Calculated properties

[PBE0-D3(BJ)/SMD//B3LYP-D4] ethylenediamine-assisted hydrolysis of the Si–C bond in the low-k organosilicate cluster model Si(OSiH3)(OH)2–CH3 in aqueous solution, 3 further explicit waters, etchant at 1 mol/L, associative path (remark: this method missed its lab check; the change with temperature is unreliable): log10(k_Eyring/s⁻¹) per bond at 80 °C with 1 mol/L etchant = -10.2
[PBE0-D3(BJ)/SMD//B3LYP-D4] the aqueous cleavage of the Si-C bond of SiF3-CH2OH (a cluster model of a low-k film, as made or after a plasma) by F⁻, 3 further explicit waters, etchant at 1 mol/L, associative path (remark: this method missed its lab check; the change with temperature is unreliable): log10(k_Eyring/s⁻¹) per bond at 80 °C with 1 mol/L etchant = -5.2
[LC-ωPBE-D3(BJ)/SMD//B3LYP-D4] GeH2(SiH3)-SiH3 + H2O2 reaction in water (Ge–Si bond oxidation, cluster model of SiGe), no further explicit waters, etchant at 1 mol/L, one-step oxidation (remark: this method missed its lab check; the change with temperature is unreliable; ωB97M-V's barriers for Ge and SiGe are far above those from measured etch rates): log10(k_Eyring/s⁻¹) per bond at 80 °C with 1 mol/L etchant = -13.7
[r²SCAN-D4/SMD//B3LYP-D4] the aqueous cleavage of the Sc-N bond of Sc(OH)2(H2O)-NHSc(OH)2(H2O) (a cluster model of ScN) by HF, 3 further explicit waters, etchant at 1 mol/L, a path on which the metal first binds the new group (remark: this method missed its lab check; the change with temperature is unreliable; the metal has fewer neighbors than in many solids, so may react far more easily than its film; the metal may hold too few waters; ωB97M-V's barriers on metals are below measured ones; forms with a further bridge, which can be much lower, were left out): log10(k_Eyring/s⁻¹) per bond at 80 °C with 1 mol/L etchant = 6.4
[PBE0-D3(BJ)/SMD//B3LYP-D4] aqueous cleavage of the Si-O bond of Si(CH3)2-O in the ring Si(CH3)2O(SiH2O) (a cluster model of a low-k organosilicate) by acid hydrolysis with H3O⁺, 3 further explicit waters, etchant at 1 mol/L, associative path (remark: this method missed its lab check; the change with temperature is unreliable; probably too high, as the hydronium must stay beside the bond): log10(k_Eyring/s⁻¹) per bond at 80 °C with 1 mol/L etchant = 4.1, log10(k_Eyring/s⁻¹) per bond at 160 °C with 1 mol/L etchant = 4.1
[LC-ωPBE-D3(BJ)/SMD//B3LYP-D4] H3PO4-mediated Si–O bond scission in the SiO2 model cluster Si(OH)3-OSi(OH)2F in water, 3 further explicit waters, etchant at 1 mol/L, associative path (remark: this method missed its lab check; the change with temperature is unreliable): log10(k_Eyring/s⁻¹) per bond at 80 °C with 1 mol/L etchant = 0.9, log10(k_Eyring/s⁻¹) per bond at 160 °C with 1 mol/L etchant = 0.8
[ωB97M-V/C-PCM//B3LYP-D4] aqueous cleavage of the Ge-O bond of Ge(GeH3)3-OH (a cluster model of germanium) by water, 3 further explicit waters, in pure water, associative path (remark: this method missed its lab check; the change with temperature is unreliable): per-bond log10 TST rate (rate in s⁻¹) in water alone at T = 80 °C = -5.2, per-bond log10 TST rate (rate in s⁻¹) in water alone at T = 160 °C = -3.4
[LC-ωPBE-D3(BJ)/SMD//B3LYP-D4] aqueous-phase oxidation of SiH2F-SiH3 (a model cluster for silicon) by ClO⁻ at the Si-Si bond, 3 further explicit waters, etchant at 1 mol/L, multistep oxidation (remark: this method missed its lab check; the change with temperature is unreliable; rough, as its top isn't a saddle; only the oxidant's O transfer was searched, and its Cl transfer may be much faster): log10(k_Eyring/s⁻¹) per bond at 80 °C with 1 mol/L etchant = 4.1
[DLPNO-CCSD(T)/CBS//B3LYP-D4 plus ωB97M-V/SMD solvation] oxidation of the Si-H bond of Si(SiH3)(OH)2-H by H2O2 in HF-containing aqueous solution, Si(SiH3)(OH)2-H modelling Si, 3 further explicit waters, etchant at 1 mol/L, its parts already together, multistep oxidation (remark: this method missed its lab check; the change with temperature is unreliable): log10 of the Eyring rate constant per bond (s⁻¹) at 80 °C and 1 M preassociated etchant = -4.9
[ωB97M-V/C-PCM//B3LYP-D4] aqueous cleavage of the Si-O bond of Si(CH=CH2)(CH3)2-OSiH3 (a cluster model of a silylated oxide or low-k film) by HF with H3O⁺, 3 further explicit waters, etchant at 1 mol/L, its parts already together, direct path with no adduct (remark: this method missed its lab check; the change with temperature is unreliable): log10 of the Eyring rate constant per bond (s⁻¹) at 80 °C and 1 M preassociated etchant = -0.9
[LC-ωPBE-D3(BJ)/SMD//B3LYP-D4] the aqueous cleavage of the Si-O bond of SiF3-OH by water (helped by H3PO4), 3 further explicit waters, etchant at 1 mol/L, associative path (remark: this method missed its lab check; the change with temperature is unreliable): log10(k_Eyring/s⁻¹) per bond at 80 °C with 1 mol/L etchant = 5.1, log10(k_Eyring/s⁻¹) per bond at 160 °C with 1 mol/L etchant = 4.6
[LC-ωPBE-D3(BJ)/SMD//B3LYP-D4] the aqueous cleavage of the Si-O bond of Si(CH3)(OH)2-OSiH3 (a cluster model of a low-k organosilicate) by F⁻, 2 further explicit waters, etchant at 1 mol/L, associative path (remark: this method missed its lab check; the change with temperature is unreliable): log10(k_Eyring/s⁻¹) per bond at 80 °C with 1 mol/L etchant = 2.8
[ωB97M-V/C-PCM//B3LYP-D4] the aqueous cleavage of the Si-Si bond of Si(SiH3)(OH)2-SiH3 (a cluster model of silicon) by HF2⁻, 1 further explicit water, etchant at 1 mol/L, associative path (remark: this method missed its lab check; the change with temperature is unreliable; with so few waters the barrier may be far off): log10(k_Eyring/s⁻¹) per bond at 80 °C with 1 mol/L etchant = 4.4
[LC-ωPBE-D3(BJ)/SMD//B3LYP-D4] aqueous F⁻-induced Si–Si bond cleavage in SiH3–SiH3, a cluster model for silicon, 2 further explicit waters, etchant at 1 mol/L, associative path (remark: this method missed its lab check; the change with temperature is unreliable; rough, as its top isn't a saddle): log10(k_Eyring/s⁻¹) per bond at 80 °C with 1 mol/L etchant = -2.6
[PBE0-D3(BJ)/SMD//B3LYP-D4] Ge–O bond cleavage by aqueous F⁻ in Ge(OH)3-OSiH3 (a cluster model of SiGe oxide), 4 further explicit waters, etchant at 1 mol/L, associative path (remark: this method missed its lab check; the change with temperature is unreliable): log10(k_Eyring/s⁻¹) per bond at 80 °C with 1 mol/L etchant = 3.3
[r²SCAN-D4/SMD//B3LYP-D4] aqueous cleavage of the Ge-O bond of GeH2(GeH3)-OH (a cluster model of germanium) by F⁻, 3 further explicit waters, etchant at 1 mol/L, associative path (remark: this method missed its lab check; rough, as its top isn't a saddle): log10(k_Eyring/s⁻¹) per bond at 25 °C with 1 mol/L etchant = -1.0
[r²SCAN-D4/SMD//B3LYP-D4] Si–Si bond cleavage in the silicon cluster model SiH3-SiH3 by HF in water, no further explicit waters, etchant at 1 mol/L, direct path with no adduct (remark: this method missed its lab check; the change with temperature is unreliable): log10(k_Eyring/s⁻¹) per bond at 80 °C with 1 mol/L etchant = -13.3
[PBE0-D3(BJ)/SMD//B3LYP-D4] Ge-O bond breaking by OH⁻(aq) in GeO2 modeled as a Ge(OH)3-OGe(OH)3 cluster, 4 further explicit waters, etchant at 1 mol/L, associative path (remark: this method missed its lab check; the change with temperature is unreliable): log10(k_Eyring/s⁻¹) per bond at 80 °C with 1 mol/L etchant = 7.9
[PBE0-D3(BJ)/SMD//B3LYP-D4] H2F3⁻ attack on the Si-O bond of Si(OH)2-O in the Si(OH)2O(SiH2O)4 ring, a cluster model of SiO2, in water, 3 further explicit waters, etchant at 1 mol/L, associative path (remark: this method missed its lab check; the change with temperature is unreliable): log10(k_Eyring/s⁻¹) per bond at 80 °C with 1 mol/L etchant = 4.6
[PBE0-D3(BJ)/SMD//B3LYP-D4] cleavage of the Ti-O bond in Ti(OSiH3)2(OH)-OSiH3 (a model cluster for Ti silicate) by aqueous HCl, 3 further explicit waters, etchant at 1 mol/L, its parts already together, a path on which the metal first binds the new group (remark: this method missed its lab check; the change with temperature is unreliable; the metal has fewer neighbors than in many solids, so may react far more easily than its film; the metal may hold too few waters; ωB97M-V's barriers on metals are below measured ones; forms with a further bridge, which can be much lower, were left out): log10 of the Eyring rate constant per bond (s⁻¹) at 80 °C and 1 M preassociated etchant = 5.5
[ωB97M-V/C-PCM//B3LYP-D4] the aqueous cleavage of the Sc-O bond of ScCl2(H2O)-OSc(OH)2(H2O) (a cluster model of Sc2O3) by HCl, 3 further explicit waters, etchant at 1 mol/L, its parts already together, a path on which the metal first binds the new group (remark: this method missed its lab check; the change with temperature is unreliable; the metal has fewer neighbors than in many solids, so may react far more easily than its film; the metal may hold too few waters; ωB97M-V's barriers on metals are below measured ones; forms with a further bridge, which can be much lower, were left out): log10 of the Eyring rate constant per bond (s⁻¹) at 80 °C and 1 M preassociated etchant = 2.3
[ωB97M-V/C-PCM//B3LYP-D4] HCl-mediated In–N bond scission in the InN model cluster In(NH2)2(NH3)-NHIn(NH2)2(NH3) in water, 3 further explicit waters, etchant at 1 mol/L, its parts already together, a path on which the metal first binds the new group (remark: this method missed its lab check; the change with temperature is unreliable; the metal has fewer neighbors than in many solids, so may react far more easily than its film; the metal may hold too few waters; ωB97M-V's barriers on metals are below measured ones; forms with a further bridge, which can be much lower, were left out): log10 of the Eyring rate constant per bond (s⁻¹) at 80 °C and 1 M preassociated etchant = 2.4
[LC-ωPBE-D3(BJ)/SMD//B3LYP-D4] cleavage of Ge-O in Ge(OH)F2-OSiH3 by aqueous H2O2, keeping the H2O2 O-O bond, cluster model of the SiGe oxide, 3 further explicit waters, etchant at 1 mol/L, associative path (remark: this method missed its lab check; the change with temperature is unreliable; another of the molecules may react from a side branch more easily): log10(k_Eyring/s⁻¹) per bond at 80 °C with 1 mol/L etchant = 5.3
[DLPNO-CCSD(T)/CBS//B3LYP-D4 plus ωB97M-V/SMD solvation] aqueous-phase Si–Si bond scission in the SiH2F-SiH3 cluster model of Si through acid hydrolysis by H3O⁺, 3 further explicit waters, etchant at 1 mol/L, associative path (remark: this method missed its lab check; the change with temperature is unreliable; probably too high, as the hydronium must stay beside the bond): log10(k_Eyring/s⁻¹) per bond at 80 °C with 1 mol/L etchant = -13.9, log10(k_Eyring/s⁻¹) per bond at 160 °C with 1 mol/L etchant = -10.8